Computed values

## MgSn5O6 in No. 99, biaxial ε∥ = +0.75%, (001) plane
r2SCAN+rVV10 results
average electron effective mass: 0.37 m_e

## Na2KS3 in No. 38
PBE results
average electron effective mass: 0.50 m_e

## ScLu2AlO6 in No. 146
PBE results
average electron effective mass: 0.66 m_e

## TiO2 in No. 137, at 16 GPa
PBEsol results
average electron effective mass: 0.63 m_e
measured: TiO2 (anatase, I41/amd) at ambient pressure: electron mass 1 m_e (single crystal)

## SrCdF4 in R-3m
PBE results
average electron effective mass: 0.54 m_e

## ordered Cd2Sb3I0.5Cl0.5 in No. 5
vdW-DF-cx results
average electron effective mass: 0.26 m_e

## Na2Be2AsSb in P-6m2
LDA (VWN) results
average electron effective mass: 0.45 m_e

## ordered PbHf0.5Zr0.5O3 in No. 123
PBEsol results
remark: doubtful
average electron effective mass: 0.26 m_e

## CaHfMoO6 in No. 149
PBE results
average electron effective mass: 1.74 m_e

## Al2BN3 in No. 156
TPSS results
remark: doubtful
average electron effective mass: 0.56 m_e

## ordered AlP0.4As0.4Sb0.2 in No. 119
PBE results
remark: doubtful
average electron effective mass: 0.45 m_e

## Pb6OSe5 in No. 12
PBE results
remark: doubtful
average electron effective mass: 0.11 m_e

## ScAlO3 in No. 127
PBEsol results
average electron effective mass: 0.77 m_e

## ordered Mg0.2Zn0.8S0.6Se0.4 in No. 160
PBE results
average electron effective mass: 0.15 m_e

## ordered Mg0.875Zn0.125O in No. 10, shear strain of +3.6% between the [100] and [010] directions
PBEsol results
average electron effective mass: 0.34 m_e

## ordered W0.5Mo0.5S2 in No. 8, (100) in-plane biaxial strain of -3.6%, no out-of-plane cell relaxation
PBE results
remark: doubtful
average electron effective mass: 0.48 m_e